Calculations on ordered Ge0.25Si0.75O2 in P2/m, #10 (-1% (001) biaxial strain) with PBEsol yield an electron effective mass m* of 0.46 m0.

With PBE, we obtain for Co3O4 in Fd-3m (+1.8% shear strain between [001] and [110]) a calculated smallest direct gap of 0.266 eV.